Simulation summary

The reaction [C7H5O2]* + MoCl5 → Cl* + [C7H5O2]MoCl4 at a full inhibitor layer of benzoic acid (bound by PhCOOH + NH2* → C7H5O2* + NH3; 4.3 per nm²) on a-Si3N4 with 4.3 NH2/nm² and 4.3 NH/nm² (at a gas pressure of 10 Pa, in a 1.16 nm² simulation cell) was studied in transition-state theory on rev-vdW-DF2//r2SCAN+rVV10 (remark: not checked against measurements; from a constrained structure, not a true saddle; its edge-sharing tetrahedra may be unusually reactive; one patch of a glass that a learned potential made; the final products' energy is unknown; the slab has a lower form; with estimated vibrations), where its log10(net TOF / s⁻¹) at 250 °C, without competing reactions equals -38.2, its log10(net TOF / s⁻¹) at 400 °C, without competing reactions equals -30.2 and its log10(net TOF / s⁻¹) at 550 °C, without competing reactions equals -25.0.

Within transition-state theory on r2SCAN+rVV10, the reaction O-H* + HfCl4 → O-HfCl3* + HCl at a full inhibitor layer of (dimethylamino)trimethylsilane (bound by SiMe3(NMe2) + H* → SiC3H9* + C2H7N; 2.5 per nm²), less one molecule per cell, on a-HfO2 slab with 6.7 surface OH per nm² (at a gas pressure of 10 Pa, in a 1.19 nm² simulation cell) (remark: not checked against measurements; from a constrained structure, not a true saddle; one patch of a glass that a learned potential made; other bonds change too; the products lie above the transition state; with estimated vibrations) is found to have a log10(net TOF / s⁻¹) at 150 °C, without competing reactions of -4.1, a log10(net TOF / s⁻¹) at 250 °C, without competing reactions of -0.8 and a log10(net TOF / s⁻¹) at 350 °C, without competing reactions of 1.5.

Within transition-state theory on r2SCAN+rVV10, the reaction O-H* + HfCl4 → O-HfCl3* + HCl at a full inhibitor layer of trimethoxy(phenyl)silane (bound by SiPh(OMe)3 + H* → SiC8H11O2* + CH4O; 2.1 per nm²), less one molecule per cell, on a-SiO2 slab with 4.1 surface OH per nm² (at a gas pressure of 10 Pa, in a 1.45 nm² simulation cell) (remark: not checked against measurements; one patch of a glass that a learned potential made; the reference layer relaxed to a lower form; the slab has a lower form; with estimated vibrations) is found to have a log10(net TOF / s⁻¹) at 150 °C, without competing reactions of 4.2, a log10(net TOF / s⁻¹) at 250 °C, without competing reactions of 4.1 and a log10(net TOF / s⁻¹) at 350 °C, without competing reactions of 4.1.

Within transition-state theory on rev-vdW-DF2//r2SCAN+rVV10, the reaction [C3H4F3S]* + MoCl5 → Cl* + [C3H4F3S]MoCl4 at a full inhibitor layer of CF3C2H4SH (bound by CF3C2H4SH + OH* → C3H4SF3* + H2O; 2.7 per nm²) on a-Al2O3 slab with 7.2 surface OH per nm² (at a gas pressure of 10 Pa, in a 1.11 nm² simulation cell) (remark: not checked against measurements; no saddle was found; one patch of a glass that a learned potential made; the products lie above the transition state; the slab has a lower form; with estimated vibrations) is found to have a log10(net TOF / s⁻¹) at 250 °C, without competing reactions of 4.1, a log10(net TOF / s⁻¹) at 400 °C, without competing reactions of 4.1 and a log10(net TOF / s⁻¹) at 550 °C, without competing reactions of 4.0.

The reaction RuCp2 → C10H9Ru* + H* (by C-H scission; RuCp2 = bis(cyclopentadienyl)ruthenium) at a full inhibitor layer of butanethiol (bound by BuSH → C4H9S* + ½ H2; 6.1 per nm²), less one molecule per cell, on bare (111) face of copper (at a gas pressure of 10 Pa, in a 1.48 nm² simulation cell) was studied in transition-state theory on optB88-vdW//r2SCAN+rVV10 (remark: not checked against measurements; assumes that the H is carried off; with estimated vibrations), where its log10(net TOF / s⁻¹) at 150 °C, without competing reactions equals -22.8, its log10(net TOF / s⁻¹) at 250 °C, without competing reactions equals -18.4 and its log10(net TOF / s⁻¹) at 350 °C, without competing reactions equals -15.3.

Within transition-state theory on rev-vdW-DF2//r2SCAN+rVV10, the reaction GaMe3 → C3H8Ga* + H* (by C-H scission, with the H going to the surface's N; GaMe3 = trimethylgallium) on TiN(100) (clean surface) (at a gas pressure of 10 Pa, in a 1.16 nm² simulation cell) (remark: this method missed its lab check on sticking probabilities; the product can fall back, so it assumes a further step that takes 1 s; with estimated vibrations) is found to have a log10(net TOF / s⁻¹) at 150 °C, without competing reactions of -15.6, a log10(net TOF / s⁻¹) at 250 °C, without competing reactions of -15.5, a log10(net TOF / s⁻¹) at 350 °C, without competing reactions of -15.4 and a log10(net TOF / s⁻¹) at 450 °C, without competing reactions of -15.3.

The reaction Ru(chd)(CO)3 → RuC9H8O3* (in which its C bonds to the surface's O; Ru(chd)(CO)3 = tricarbonyl(1,3-cyclohexadiene)ruthenium) on hydroxylated monoclinic ZrO2(-111), with 4.5 bridging OH per nm² (1.33 nm² cell, gas at 10 Pa) was studied in transition-state theory on optB88-vdW//r2SCAN+rVV10 (remark: r2SCAN+rVV10 missed its lab check on sticking probabilities; the product can fall back, so it assumes a further step that takes 1 s; with estimated vibrations), where its log10(net TOF / s⁻¹) at 150 °C, without competing reactions equals -12.3, its log10(net TOF / s⁻¹) at 250 °C, without competing reactions equals -13.1, its log10(net TOF / s⁻¹) at 350 °C, without competing reactions equals -13.6 and its log10(net TOF / s⁻¹) at 450 °C, without competing reactions equals -14.0.

The reaction [C5H14NSi]* + Hf(NMe2)4 → NMe2* + [C5H14NSi]Hf(NMe2)3* (Hf(NMe2)4 = tetrakis(dimethylamido)hafnium) at a full inhibitor layer of (dimethylamino)trimethylsilane (bound by SiMe3(NMe2) → SiC5H14N* + ½ H2; 2.0 per nm²) on bare (110) face of tungsten (at a gas pressure of 10 Pa, in a 1.48 nm² simulation cell) was studied in transition-state theory on rev-vdW-DF2//r2SCAN+rVV10 (remark: not checked against measurements; the product can fall back, so it assumes a further step that takes 1 s; with estimated vibrations), where its log10(net TOF / s⁻¹) at 150 °C, without competing reactions equals -29.3, its log10(net TOF / s⁻¹) at 250 °C, without competing reactions equals -25.0 and its log10(net TOF / s⁻¹) at 350 °C, without competing reactions equals -22.6.

The reaction aniline → C6H7N(H)* (in which the surface's O-H bond parts, with what it took from the surface in brackets) on a-MoO3 surface (4.1 OH nm⁻²) representing the native oxide of molybdenum (at a gas pressure of 10 Pa, in a 1.46 nm² simulation cell) was studied in transition-state theory on HSE06-D3(BJ)//r2SCAN+rVV10 (remark: r2SCAN+rVV10 missed its lab check on sticking probabilities; an electron probably moves on adsorption; no saddle was found; one patch of a glass that a learned potential made; the adsorbed molecule is an ion; the product can fall back, so it assumes a further step that takes 1 s), where its log10(net TOF / s⁻¹) at 150 °C, without competing reactions equals -1.7, its log10(net TOF / s⁻¹) at 250 °C, without competing reactions equals -4.0, its log10(net TOF / s⁻¹) at 350 °C, without competing reactions equals -5.6 and its log10(net TOF / s⁻¹) at 450 °C, without competing reactions equals -6.8.

The reaction Hf(NMe2)4 → C8H23HfN4* + H* (by C-H scission; Hf(NMe2)4 = tetrakis(dimethylamido)hafnium) at a full inhibitor layer of butanal (bound by butanal → C4H7O* + ½ H2; 3.8 per nm²), less one molecule per cell, on bare (0001) face of ruthenium (at a gas pressure of 10 Pa, in a 1.57 nm² simulation cell) was studied in transition-state theory on optB88-vdW//r2SCAN+rVV10 (remark: not checked against measurements; assumes that the H is carried off; with estimated vibrations), where its log10(net TOF / s⁻¹) at 150 °C, without competing reactions equals -0.4, its log10(net TOF / s⁻¹) at 250 °C, without competing reactions equals -1.6 and its log10(net TOF / s⁻¹) at 350 °C, without competing reactions equals -2.4.

The reaction GaCl3 → Ga* + Cl* + Cl* + Cl* (in which further bonds part too) on bare (110) face of molybdenum (at a gas pressure of 10 Pa, in a 1.12 nm² simulation cell) was studied in transition-state theory on r2SCAN+rVV10 (remark: this method missed its lab check on sticking probabilities; a lower, reacted state exists; an upper limit; no saddle was found; other bonds change too), where its log10(net TOF / s⁻¹) at 150 °C, without competing reactions equals 4.3, its log10(net TOF / s⁻¹) at 250 °C, without competing reactions equals 4.2, its log10(net TOF / s⁻¹) at 350 °C, without competing reactions equals 4.2 and its log10(net TOF / s⁻¹) at 450 °C, without competing reactions equals 4.2.

Within transition-state theory on rev-vdW-DF2//r2SCAN+rVV10, the reaction O-H* + Ru(EtCp)2 → O-Ru(EtCp)* + EtCpH (Ru(EtCp)2 = bis(ethylcyclopentadienyl)ruthenium) at a full inhibitor layer of ethanol (bound by EtOH + OH* → C2H5O* + H2O; 4.7 per nm²), less one molecule per cell, on a-Ta2O5 slab with 4.7 surface OH per nm² (at a gas pressure of 10 Pa, in a 1.27 nm² simulation cell) (remark: not checked against measurements; from a constrained structure, not a true saddle; one patch of a glass that a learned potential made; the slab has a lower form; with estimated vibrations) is found to have a log10(net TOF / s⁻¹) at 150 °C, without competing reactions of -15.3, a log10(net TOF / s⁻¹) at 250 °C, without competing reactions of -12.8 and a log10(net TOF / s⁻¹) at 350 °C, without competing reactions of -11.1.

The reaction Ru(acac)2(CO)2 → Ru(acac)(CO)2* + acac* (with further changes of bonds; Ru(acac)2(CO)2 = bis(acetylacetonato)dicarbonylruthenium) on bare C54 TiSi2(001) surface (at a gas pressure of 10 Pa, in a 1.57 nm² simulation cell) was studied in transition-state theory on r2SCAN+rVV10 (remark: this method missed its lab check on sticking probabilities; a higher saddle may lie on the way; a lower, reacted state exists; crowded by its periodic images; includes a rearrangement of the surface; other bonds change too; the adsorbed molecule has a nearly broken bond; the product can fall back, so it assumes a further step that takes 1 s; the slab has a lower form), where its log10(net TOF / s⁻¹) at 150 °C, without competing reactions equals -1.3, its log10(net TOF / s⁻¹) at 250 °C, without competing reactions equals -0.9, its log10(net TOF / s⁻¹) at 350 °C, without competing reactions equals -0.6 and its log10(net TOF / s⁻¹) at 450 °C, without competing reactions equals -0.5.

Within transition-state theory on HSE06-D3(BJ)//r2SCAN+rVV10, the reaction O-[C3H9Si]* + MoCl5 → O-MoCl4* + [C3H9Si]Cl at a full inhibitor layer of (dimethylamino)trimethylsilane (bound by SiMe3(NMe2) + H* → SiC3H9* + C2H7N; 2.8 per nm²), less one molecule per cell, on Cu2O(100) with 5.6 bridging OH per nm² (a model of copper's native oxide) (1.43 nm² cell, gas at 10 Pa) (remark: not checked against measurements; an unconfirmed saddle; its electronic state is in doubt; other bonds change too; with estimated vibrations) is found to have a log10(net TOF / s⁻¹) at 250 °C, without competing reactions of -10.3, a log10(net TOF / s⁻¹) at 400 °C, without competing reactions of -5.1 and a log10(net TOF / s⁻¹) at 550 °C, without competing reactions of -1.9.

The reaction O-H* + HfCl4 → O-HfCl3* + HCl on a-TiO2 slab with 4.1 surface OH per nm² (at a gas pressure of 10 Pa, in a 1.46 nm² simulation cell) was studied in transition-state theory on ωB97M-V//r2SCAN+rVV10 (remark: r2SCAN+rVV10 missed its lab check on sticking probabilities; one patch of a glass that a learned potential made; with estimated vibrations), where its log10(net TOF / s⁻¹) at 150 °C, without competing reactions equals 4.1, its log10(net TOF / s⁻¹) at 250 °C, without competing reactions equals 4.1, its log10(net TOF / s⁻¹) at 350 °C, without competing reactions equals 4.1 and its log10(net TOF / s⁻¹) at 450 °C, without competing reactions equals 4.0.

The reaction [C2H3O2]* + MoCl5 → Cl* + [C2H3O2]MoCl4* at a full inhibitor layer of acetic acid (bound by AcOH + OH* → C2H3O2* + H2O; 3.8 per nm²), less one molecule per cell, on disordered RuO2 layer on Ru(0001), with 3.8 OH per nm² (a model of ruthenium's native oxide) (1.57 nm² cell, gas at 10 Pa) was studied in transition-state theory on rev-vdW-DF2//r2SCAN+rVV10 (remark: not checked against measurements; its electronic state is in doubt; one patch of a glass that a learned potential made; other bonds change too; the product can fall back, so it assumes a further step that takes 1 s; the reference layer relaxed to a lower form; with estimated vibrations), where its log10(net TOF / s⁻¹) at 250 °C, without competing reactions equals 3.4, its log10(net TOF / s⁻¹) at 400 °C, without competing reactions equals -0.6 and its log10(net TOF / s⁻¹) at 550 °C, without competing reactions equals -3.1.

Within transition-state theory on optB88-vdW//r2SCAN+rVV10, the reaction MoO2Cl2 → MoO2Cl* + Cl* at a full inhibitor layer of acetylacetone (enol) (bound by Hacac → C5H7O2* + ½ H2; 2.7 per nm²) on bare (0001) face of cobalt (at a gas pressure of 10 Pa, in a 1.47 nm² simulation cell) (remark: not checked against measurements; from a constrained structure, not a true saddle; the adsorbed precursor is ionized, so this holds only at about one per cell; the product can fall back, so it assumes a further step that takes 1 s; the top may be a constrained point on the way into the layer; with estimated vibrations) is found to have a log10(net TOF / s⁻¹) at 250 °C, without competing reactions of -8.3, a log10(net TOF / s⁻¹) at 400 °C, without competing reactions of -9.4 and a log10(net TOF / s⁻¹) at 550 °C, without competing reactions of -10.1.

The reaction N-H* + Hf(NEtMe)4 → N-Hf(NEtMe)3* + HNEtMe (Hf(NEtMe)4 = tetrakis(ethylmethylamido)hafnium) on AlN(0001) with every outermost Al atom capped, 75% by NH2 and 25% by NH3 (at a gas pressure of 10 Pa, in a 1.00 nm² simulation cell) was studied in transition-state theory on rev-vdW-DF2//r2SCAN+rVV10 (remark: this method missed its lab check on sticking probabilities; crowded by its periodic images; the polar slab has an unscreened field), where its log10(net TOF / s⁻¹) at 150 °C, without competing reactions equals -7.4, its log10(net TOF / s⁻¹) at 250 °C, without competing reactions equals -6.9, its log10(net TOF / s⁻¹) at 350 °C, without competing reactions equals -6.6 and its log10(net TOF / s⁻¹) at 450 °C, without competing reactions equals -6.3.